Calculated properties

- MgF2 (110), ligand transfer F* + BCl3 → Cl* + BFCl2, which hands Cl to a top Mg atom (originally bonded to 5 F; already with 1 Cl in place of as many F), cell area 1.58 nm²: ωB97M-V//r2SCAN+rVV10 (remark: not checked against measurements; the product has a lower form) energy of the separated products relative to the separated reactants 0.39 eV, reaction energy of the product desorption step 0.78 eV
- amorphous Ga2O3, Ga atom (with a share of the trapped electrons; neighbours O at 1.91, 1.91 and 1.94 Å; nearest metal Ga at 2.45 Å; 1.66 Å from the defect) at an O vacancy holding one H (charge -1; as H on metal; the missing O was bonded to 3 Ga; nearest metals Ga at 1.5 Å, Ga at 1.7 Å, Ga at 2.0 Å, Ga at 3.1 Å and Ga at 3.3 Å): HSE06 on r2SCAN geometries (remark: such values missed their lab check; a learned potential made the glass; metals trap two of the electrons) nuclear quadrupole coupling constant C_Q of ⁷¹Ga -24.5 MHz, quadrupolar asymmetry parameter ηQ 0.49
- cleavage of the Sn–O bond by aqueous HF2⁻ in the Sn(OH)3-OSn(OH)3 cluster model of SnO2, pathway with the entering group first bound to the metal, at 1 M etchant with 6 more explicit waters: ωB97M-V/SMD//B3LYP-D4 (remark: this method missed its lab check; the metal has fewer neighbors than in many solids, so may react far more easily than its film; the metal may hold too few waters; ωB97M-V's barriers on metals are below measured ones; forms with a further bridge, which can be much lower, were left out) overall free-energy barrier ΔG‡ (25 °C, largest climb from the reactants or any earlier minimum) 60.1 kJ mol⁻¹, log10(k_Eyring/s⁻¹) per bond at 25 °C with 1 mol/L etchant 2.3
- gaseous La(SiMe3)Cl2, name: dichloro(trimethylsilyl)lanthanum: binary-encounter-Bethe (BEB) theory on G0W0 levels//ωB97X-D3(BJ) (remark: not checked against measurements) Maxwellian electron-impact ionization rate coefficient at Te = 2 eV 1.2e-15 m³/s, Maxwellian electron-impact ionization rate coefficient at Te = 3 eV 8.1e-15 m³/s, Maxwellian electron-impact ionization rate coefficient at Te = 5 eV 4.5e-14 m³/s, Maxwellian electron-impact ionization rate coefficient at Te = 10 eV 2.1e-13 m³/s
- (110) face of bare tantalum, ordered monolayer of the phosphonic acid C6H2F5O3P (R-PO(OH)2 → RPO3H* + ½ H2, R = pentafluorophenyl), 4.35 molecules per square nanometre, with 2 in the computational cell: rev-vdW-DF2 number of adsorbate–surface bonds averaged over the molecules 3 per molecule, average O(molecule)–Ta(surface) bond distance 2.30 angstrom
- BPSG (Si28B6P4O75 model, Si:B:P = 14:3:2), reaction P-O + H2S → P-SH + H-O of one molecule with one P-O bond, for one 1.57 Å bond taken as typical, with O (linking 1 P and 1 Si at 123°) displaced from the attacked P (4-fold coordinated by O): PBE0-D3(BJ) on r2SCAN+rVV10 geometries (remark: the glass is a bond-switching model) theoretical supercell bandgap at the Γ point prior to insertion of the molecule 7.81 eV, theoretical supercell band gap at Γ with the unreacted molecule nearby 5.96 eV, theoretical Γ-point band gap of the cell at the transition state 6.51 eV, theoretical cell bandgap at the Γ point after the reaction 6.68 eV
- inward O diffusion at Ru(10-10), 14.4 oxygen adatoms per square nanometer (10 per cell), all left on the surface but the most weakly bound, which moves from its best surface site to its best buried site no deeper than 2.15 Å: BEEF-vdW + harmonic transition-state theory on rescaled rev-vdW-DF2 geometries and vibrations (remark: not checked against measurements; metastable, as a structure with a displaced host atom lies lower) log₁₀(k/s⁻¹) at 200 °C 6.4, log₁₀(k/s⁻¹) at 300 °C 7.6, log₁₀(k/s⁻¹) at 400 °C 8.4
- amorphous In-Ga-O with In:Ga = 1:5, O atom (neighbours Ga at 1.85 Å (which has 4 O), Ga at 1.87 Å (4 O), In at 2.19 Å (6 O)), defect-free, melt-quenched sample 5, broadened by 1 eV, energy scale aligned to the experimental peak of ZnO: LAK with a full core hole on r2SCAN geometries (remark: not checked against measurements; a learned potential made the glass) O K-edge absorption cross section at the 1st of 3 peaks 1.20 Mb, cross section at the 2nd of 3 maxima in the O K-edge NEXAFS 0.95 Mb, O K-edge XANES peak cross-section (peak 3 of 3) 0.31 Mb
- wolfram in Pm-3n, cubic, Rh_{i} migration: optB86b-vdW on r2SCAN geometries (remark: not checked against measurements; activation energies built on it missed their lab check) 3D migration barrier 0.42 eV
- isolated Bi adatom at the A step of stepped Au(111) (square microfacet): r2SCAN+rVV10 (remark: this method missed its lab check on barriers) upper-terrace surface diffusion activation energy, hop mechanism 0.147 eV, energy barrier for hops parallel to the step, at its lower edge 0.525 eV, step-descent barrier by hopping, from the upper step edge 0.469 eV, excess energy of the hop-down transition state over the terrace-hop transition state 0.111 eV, interlayer diffusion barrier by the exchange (push-out) mechanism, from the upper step edge 0.067 eV, Ehrlich–Schwoebel barrier for exchange (step-descent saddle energy minus terrace saddle energy) -0.291 eV
- hydroxylated α-cristobalite SiO2(101) (single silanols, 4.9 OH/nm²), reaction O-SiH2I* + H2O2 → O-SiHI(OH)* + H2O (oxidant's insertion; following O-H* + SiH2I2 → O-SiH2I* + HI; the grafted Si is bonded to one O of the surface), simulation cell of area 1.63 nm²: rev-vdW-DF2//r2SCAN+rVV10 (remark: not checked against measurements) reactant adsorption energy (negative if bound) -0.68 eV
- 4H-SiC in P63mc, Os on Si's site, 4H polytype, charge +2, spin 1, on the quasi-cubic site of Si, about C3v symmetry: PBEsol on HSE06 geometries sum of C atomic spin populations 0.62 electrons, sum of Os atomic spin populations 0.98 electrons, sum of Si atomic spin populations 0.40 electrons
- the reaction MoOCl4* → MoCl4* + O* on Mo(110) precovered with 5.3 CO per nm², 1.12 nm² cell: optB88-vdW//rev-vdW-DF2 (remark: the same calculation in rev-vdW-DF2 missed its lab check on clean surfaces' barriers; the saddle has no imaginary mode on a rigid slab; the layer rearranges into a higher form than its reference, and a lower one may exist; further bonds break past the saddle; the top lies below the separated reactants or products) difference in gas-referenced transition-state energy between the covered and clean surfaces (covered − clean) 0.64 eV
- gallium mononitride, nearest-neighbor v_{Ga}–Be_{Ga} pair, charge -2, spin 1, about C1 symmetry, nucleus: Ga with 4 N at 1.93 to 1.97 Å, 1.93 Å from the atom with the most spin: PBEsol on HSE06 geometries (remark: the isotropic part lacks core polarization) isotropic hyperfine parameter a(⁶⁹Ga) -51.9 MHz, axial hyperfine coupling constant b of ⁶⁹Ga (with A∥ = a + 2b) 2.07 MHz
- zircon (ZrSiO4), nearest-neighbor H_{i}–La_{Zr} pair, charge 0, atom: O with 1 Si at 1.60 Å, 1 Zr at 2.17 Å and 1 La at 2.30 Å, 2.3 Å from the defect: HSE06 ΔSCF on r2SCAN geometries (remark: such values missed their lab check) O 1s core-level shift relative to the perfect crystal -0.40 eV
- pristine monoclinic ZrO2(-111), recoil ejection of Zr from the surface, kick along the outward normal to the Zr atom, which has 6 Zr-O bonds to the surface and lies 0.90 Å below the highest atom, 1.33 nm² cell at 0 K, one trajectory after a recoil of 18.23 eV, the departing fragment being the kicked atoms with any ligands that hung on them, less any that have broken away: r2SCAN molecular dynamics total on-site magnetic moment of the departing fragment's atoms at 8.68 fs 0.00 Bohr magnetons, total on-site magnetic moment of the departing fragment's atoms at 18.25 fs 0.00 Bohr magnetons, total on-site magnetic moment of the departing fragment's atoms at 27.19 fs 0.00 Bohr magnetons, total on-site magnetic moment of the departing fragment's atoms at 39.89 fs 0.00 Bohr magnetons, total on-site magnetic moment of the departing fragment's atoms at 55.11 fs 0.00 Bohr magnetons, total on-site magnetic moment of the departing fragment's atoms at 77.9 fs 0.00 Bohr magnetons